Calculated properties

rhombohedral Mn3Fe3Si2 [#160] by r²SCAN => formation energy -0.2 eV/atom